Ag4TeSeS4 (space group Cm) was studied in WC (remark: doubtful: it includes the strain energy of another functional's geometry), where its E$_{form}$ equals -0.05 eV atom⁻¹.
Within DFT-LDA, CaYZn$_{4}$ (space group No. 71) (remark: doubtful: it includes the strain energy of another functional's geometry) is found to have an E$_{form}$ of -0.34 eV atom⁻¹.
Within r²SCAN, Mg$_{4}$Cd$_{3}$Hg$_{3}$S$_{2}$Se$_{8}$ (space group No. 6) is found to have an E$_{form}$ of -0.89 eV atom⁻¹.
In$_{4}$NP$_{2}$As (space group No. 8) was studied in PET-MAD-S 1.6 (machine-learned potential), where its E$_{form}$ equals -0.21 eV atom⁻¹.
SrMg$_{2}$Y (space group No. 123) was studied in r²SCAN, where its E$_{form}$ equals -0.07 eV atom⁻¹.
Sc8Si4CN (space group Cmmm) was studied in GGA-PBEsol, where its E$_{form}$ equals -0.91 eV atom⁻¹.
Within GGA-PBEsol, ordered Al$_{0.75}$Ga$_{0.25}$Sb (space group No. 215) is found to have an E$_{form}$ of -0.11 eV atom⁻¹.
Sr$_{6}$HfO$_{8}$ (space group No. 225) was studied in r²SCAN, where its E$_{form}$ equals -3.23 eV atom⁻¹.
Pb2CdSeTe2 (space group Imm2) was studied in DFT-LDA (remark: doubtful: it includes the strain energy of another functional's geometry), where its E$_{form}$ equals -0.33 eV atom⁻¹.
Within r²SCAN+D3(BJ), Mg2CdZnSe4 (space group Cm) (remark: doubtful: it includes the strain energy of another functional's geometry) is found to have an E$_{form}$ of -1.10 eV atom⁻¹.
Within r²SCAN, ordered RhAl$_{0.125}$Ga$_{0.875}$ (space group No. 146) is found to have an E$_{form}$ of -0.70 eV atom⁻¹.
Within MACE-MPA-0 (machine-learned potential), Pb$_{4}$Sn$_{2}$S$_{2}$TeSe$_{3}$ (space group No. 38) is found to have an E$_{form}$ of -0.46 eV atom⁻¹.
Within SevenNet-l3i5+D3(BJ) (machine-learned potential), a nanosheet of HfP$_{2}$O$_{6}$F$_{2}$ (space group No. 164) (1 ML) is found to have an E$_{form}$ of -2.77 eV atom⁻¹.
Within PET-OMat-S (machine-learned potential), Mn3Ni2 (space group P4/mmm) is found to have an E$_{form}$ of -0.03 eV atom⁻¹.
MgBe$_{2}$Te$_{3}$ (space group No. 9) was studied in PET-OMat-S+D3(BJ) (machine-learned potential), where its E$_{form}$ equals -0.44 eV atom⁻¹.
Cu$_{2}$HgGeS$_{3}$Se (space group No. 8) was studied in r²SCAN+SOC (remark: doubtful: it includes the strain energy of another functional's geometry), where its E$_{form}$ equals -0.37 eV atom⁻¹.
Within HSE, RaAg2SnS4 (space group I222) is found to have an E$_{form}$ of -0.88 eV atom⁻¹.
Within GGA-PBEsol, SrCa$_{3}$Pt$_{2}$Cu$_{2}$Al$_{8}$ (space group No. 8) is found to have an E$_{form}$ of -0.58 eV atom⁻¹.
Within WC, YScAlInN$_{4}$ (space group No. 10) is found to have an E$_{form}$ of -1.39 eV atom⁻¹.
FeCoSi (space group No. 62) was studied in vdW-DF-cx (remark: doubtful: it includes the strain energy of another functional's geometry), where its E$_{form}$ equals -0.41 eV atom⁻¹.
ordered Rb0.25K0.75CO (space group Amm2) was studied in GGA-PBEsol, where its E$_{form}$ equals -0.86 eV atom⁻¹.
LiNaPb$_{2}$Br$_{6}$ (space group No. 146) was studied in HSE, where its E$_{form}$ equals -1.32 eV atom⁻¹.
SrMg$_{5}$Se$_{5}$S (space group No. 8) was studied in SCAN+rVV10 (remark: doubtful: it includes the strain energy of another functional's geometry), where its E$_{form}$ equals -1.58 eV atom⁻¹.
Ti6In2Se (space group Fm-3m) was studied in GGA-PBEsol, where its E$_{form}$ equals -0.37 eV atom⁻¹.
Within HSE, Y$_{2}$SiSe (space group No. 141) (remark: doubtful: it includes the strain energy of another functional's geometry) is found to have an E$_{form}$ of -1.52 eV atom⁻¹.
Y$_{4}$Pt$_{4}$GaSn$_{5}$ (space group No. 1) was studied in PET-MAD-S 1.6 (machine-learned potential), where its E$_{form}$ equals -0.92 eV atom⁻¹.
Within HSE, Ti$_{4}$Rh$_{4}$As$_{3}$P (space group No. 215) is found to have an E$_{form}$ of -1.18 eV atom⁻¹.
RbPt2Se2S (space group C2/m) was studied in HSE, where its E$_{form}$ equals -0.83 eV atom⁻¹.
Ti$_{2}$SnO$_{6}$ (space group No. 162) was studied in DFT-LDA (remark: doubtful: it includes the strain energy of another functional's geometry), where its E$_{form}$ equals -2.86 eV atom⁻¹.
V$_{4}$WRu (space group No. 65) was studied in optB88-vdW (remark: doubtful: it includes the strain energy of another functional's geometry), where its E$_{form}$ equals -0.22 eV atom⁻¹.
TaNbAsP (space group No. 8) was studied in r²SCAN+rVV10 (remark: doubtful: it includes the strain energy of another functional's geometry), where its E$_{form}$ equals -0.88 eV atom⁻¹.
Within PET-OMat-S (machine-learned potential), LaY$_{2}$Li$_{2}$Ag (space group No. 107) is found to have an E$_{form}$ of -0.03 eV atom⁻¹.